Computed values

Q: What does CCSD(T)//ωB97X-D3(BJ) give for formation of a rearranged SiCl3CH2SiCl2⁺ ion via e⁻ + CH2(SiCl3)2 → SiCl3CH2SiCl2⁺ + Cl + 2e⁻ in the gas phase (parent molecule: bis(trichlorosilyl)methane) (remark: not checked against measurements)?
A: The thermochemical threshold energy at 0 K is 11.48 eV.

Task: estimate the r2SCAN-D4//ωB97X-D3(BJ) result for the gas-phase dissociative electron attachment e⁻ + RhMe(CO) → Rh(CO)⁻ + CH3 (remark: not checked against measurements).
Answer: thermochemical threshold energy at 0 K 0.96 eV

Q: What does r2SCAN-D4//ωB97X-D3(BJ) give for the gas-phase ion-pair formation e⁻ + tBuCl → CH3CCl(CH2)CH3⁺ (rearranged) + H⁻ + e⁻ (parent molecule: tert-butyl chloride) (remark: not checked against measurements)?
A: The thermochemical threshold energy at 0 K is 10.40 eV.

Q: What does ωB97M-V//ωB97X-D3(BJ) give for the reaction NbF5(C2H4)(g) + e⁻ → NbF4(C2H4)⁺(g) + F⁻(g) + e⁻ (remark: not checked against measurements)?
A: The thermochemical threshold energy at 0 K is 9.50 eV.

Task: estimate the ωB97M-V//ωB97X-D3(BJ) result for the gas-phase dissociative ionization e⁻ + GeMeBr3 → GeBr3 + CH3⁺ + 2 e⁻ (remark: not checked against measurements).
Answer: thermochemical threshold energy at 0 K 12.91 eV

Task: estimate the CCSD(T)//ωB97X-D3(BJ) result for dissociative electron capture by gaseous MoFCl to give MoCl⁻ and atomic fluorine (remark: not checked against measurements; a ground state's spin is unsure).
Answer: thermochemical threshold energy at 0 K 3.87 eV

Q: What does CCSD(T)//ωB97X-D3(BJ) give for the gas-phase ion-pair formation e⁻ + EtCHO → CH2CH2CHO⁺ (much stretched) + H⁻ + e⁻ (parent molecule: propanal) (remark: not checked against measurements; DFT may falsely share the charge between the ion's pieces)?
A: The thermochemical threshold energy at 0 K is 11.71 eV.

Q: What does CCSD(T)//ωB97X-D3(BJ) give for the gas-phase dissociative ionization e⁻ + n-Si4H10 → SiH3SiHSiH2SiH3⁺ + H + 2 e⁻ (parent molecule: tetrasilane) (remark: not checked against measurements)?
A: The thermochemical threshold energy at 0 K is 10.37 eV.